First-principles data

Task: estimate the dielectric-dependent PBE0 result for an a-Al0.5Y0.5O1.09N0.27 gate dielectric on GaN (remark: a learned potential made the glass).
Answer: computed insulator gap 4.89 eV